formula; space group; case; theory; remark; result
NH3 adsorbed on Ru(0001) precovered with 2.0 tmm per nm²; -; 1.02 nm² cell, tmm: trimethylenemethane; rev-vdW-DF2; -; "q_ads (Bader) 0.10 e; adsorption-induced work function change -0.54 eV; highest-frequency harmonic mode of the adsorbate 3417 cm⁻¹"
bare W(110); -; "reaction Ru(tmm)(CO)3 → C7H5O3Ru* + H* (by C-H scission; Ru(tmm)(CO)3 = tricarbonyl(trimethylenemethane)ruthenium) at a full inhibitor layer of acetylacetone (enol) (bound by Hacac → C5H7O2* + ½ H2; 2.7 per nm²), less one molecule per cell,, 1.48 nm² cell, gas at 10 Pa"; transition-state theory on rev-vdW-DF2//r2SCAN+rVV10; "not checked against measurements; assumes that the H is carried off; with estimated vibrations"; "log10 of the net rate per site in s⁻¹ at 150 °C, ignoring competing reactions 4.2; log10 of the net rate per site in s⁻¹ at 250 °C, ignoring competing reactions 4.2; log10 of the net rate per site in s⁻¹ at 350 °C, ignoring competing reactions 4.1"
amorphous HfO2 with 6.7 OH groups/nm²; -; "C atom (in C5H9O2; bonded to 2 O and C) of reacted tBuCOOH (split into C5H9O2 (on Hf) and H (on O)), coverage 0.84 × 10¹⁴ cm⁻²"; r2SCAN on r2SCAN+rVV10 geometries; "one small patch, and a learned potential made the glass; other products may be lower"; initial-state Bader charge of C (no core hole) 1.62 e
first transition state in the aqueous cleavage of the Ge-O bond of Ge(OH)3-OSiH3 (a cluster model of SiGe's oxide) by acetic acid; -; "3 further explicit waters, etchant at 1 mol/L, associative path; at this point: Ge-O forms and H transfer"; ωB97M-V/SMD//B3LYP-D4; -; "WBI(Ge–O_leaving) 0.72; q_IAO(central Ge) 1.76 e; IAO partial charge of the leaving oxygen atom -0.98 e; WBI of the forming Ge–O bond 0.10"
non-crystalline In–Ga–Zn oxide with [In]:[Ga]:[Zn] = 2:1:1; -; "O atom (bonded to 2 In, 1 Ga and 1 Zn; 2.53 Å from the defect) at interstitial H (charge -1; as H on metal; nearest metals Ga at 1.8 Å, In at 2.1 Å, Zn at 2.6 Å, Zn at 2.7 Å and In at 3.0 Å)"; HSE06 on r2SCAN geometries; "such values missed their lab check; a learned potential made the glass; usually not the lowest form at this charge"; nuclear quadrupole coupling constant C_Q of ¹⁷O -1.51 MHz
transition state 1 in the aqueous-phase Ga–As scission of the GaAs model cluster GaCl2(H2O)-AsH2 by HF; -; "3 further explicit waters, etchant at 1 mol/L, a path on which the metal first binds the new group; at this point: Ga-F forms and H transfer"; B3LYP-D4/C-PCM; -; "Ga–As_LG distance (LG: leaving group) 2.438 Å; abs(ν_imag) 133 cm⁻¹; d(Ga–F) of the forming bond 2.215 Å; forming bond–leaving group bond angle 92 °"
Ir(111)-(2×2)-O (θ = 1/4, fcc sites); -; C atom (bonded to 2 H, and to 3 Ir of the surface) of intact adsorbed CH2, coverage 0.98 × 10¹⁴ cm⁻²; r2SCAN on r2SCAN+rVV10 geometries; "partly dissociated, with a bond stretched by over 18%; at best metastable, as a reacted form is lower"; "initial-state Bader charge of C (no core hole) -0.35 e; final-state partial charge on C from Bader analysis, including the charge of the core hole -0.96 e; change in adsorbate Bader electron population from the ground state to the core-hole state (overestimates electron transfer) 1.09"
m-HfO2(-111) fluorinated to 18.3 F per nm²; -; top Hf atom (originally bonded to already come out onto the surface, 6.3 Å from its site, and has 6 F) carrying 2 NMe2 (the surface has 2 F fewer), for a reconstructed variant of the surface, lateral cell area 1.31 nm²; r2SCAN+rVV10; "the surface has many rebuilt forms, and lower ones may exist; the surface is metastable, as it has a lower form"; "Bader charge on Hf 2.62 e; total Bader charge of the ligands -1.04 e; displacement of the Hf atom toward the vacuum 0.05 Å; d_min(Hf–surface) 2.21 Å; residual coordination number of the Hf atom to the surface 3"
reaction Ru(CH3C(CH)C(CH2)CH3)(CO)3* → Ru(CO)3* + CH3C(CH)C(CH2)CH3* on Ru/Si-terminated CsCl-type RuSi(110); -; -; harmonic transition-state theory on r2SCAN+rVV10//rev-vdW-DF2; "the same calculation in rev-vdW-DF2 missed its lab check on barriers; the barrier may be too low, as DFT didn't follow the whole path"; "base-10 logarithm of the forward reaction rate constant in s⁻¹ at 200 °C 7.5; base-10 logarithm of the forward reaction rate constant in s⁻¹ at 300 °C 8.5; base-10 logarithm of the forward reaction rate constant in s⁻¹ at 400 °C 9.1; base-10 logarithm of the per-site reverse rate constant in s⁻¹ at 300 °C and unit coverages 5.1"
EtI adsorbed on amorphous SiO2 with 4.1 OH per nm²; -; coverage 0.69 per nm², intact; ωB97M-V//r2SCAN+rVV10; "the same calculation in r2SCAN+rVV10 missed its lab check; one small patch, and a learned potential made the glass; the surface is metastable, as it has a lower form"; adsorption energy E_ads (negative = exothermic) -0.76 eV
β-gallium oxide; -; carbon–magnesium complex (C_O–Mg_Ga), lowest-energy configuration for each charge state; DFT (r2SCAN); "the pair may not be bound; its two charges lie on unlike sites or axes; not checked against measurements"; "(1-/2-) defect level above the top of the valence band 2.79 eV; pressure coefficient of ε(-1/-2) − EV 27 meV/GPa; pressure coefficient of EC − ε(-1/-2) 18 meV/GPa"
fluorite-type cobalt disilicide; -; iridium at the cobalt position (Ir_Co); DFT (PBEsol); not checked against measurements; "relaxation volume 8.0 Å³; rate of change of formation energy with (001) in-plane biaxial tensile strain -75 meV/%; strain coefficient of the formation energy for uniaxial stress along [100], tension positive -23 meV/%"
H/Si(100)-(2×1) with H-Si-Si-H dimers; -; "etch step (*Si)2(*SiH)SnF + HF(g) → (*Si)2SnF2 + *SiH2 (HF breaking the Sn-Si dimer bond; Sn in place of the reacting Si atom), in-plane cell area of 1.18 nm²"; HSE06-D3(BJ)//r2SCAN+rVV10; not checked against measurements; "adsorption energy E_ads before reaction (negative = exothermic) -0.56 eV; reaction energy ΔEr (product relative to isolated reactants) -0.36 eV"
amorphous InGaZnO4 of low density (4.75 g/cm³); -; "H atom (of a hydroxyl; nearest O at 0.963 and 2.87 Å; its O has Zn at 1.96 Å (which has 4 O), In at 2.22 Å (5 O)) at interstitial H (charge -1; as a hydroxyl; nearest metals Zn at 2.4 Å, In at 2.7 Å, Ga at 3.0 Å, Zn at 3.4 Å and Zn at 4.0 Å)"; HSE06 on r2SCAN geometries; "such values missed their lab check, which had only other elements; a learned potential made the glass; metals trap two of the electrons, and in HSE06 such forms are almost never as stable as charge +1; includes a lasting rearrangement of the glass"; "²H quadrupole coupling constant C_Q 0.319 MHz; asymmetry parameter of the nuclear quadrupole interaction 0.02"
elementary step AlBr2I* + * → AlBrI* + Br* on Al3Ta(110) with Al termination; -; -; r2SCAN+rVV10//rev-vdW-DF2; this method puts whole depositions too far uphill; ΔrE for separately adsorbed species 0.39 eV
orthorhombic Ni2SnP; Pnma; r2SCAN-relaxed structure, b < c < a; r2SCAN+SOC; -; specific Sharvin conductance, (111) plane 0.565 ×10¹⁵ S/m²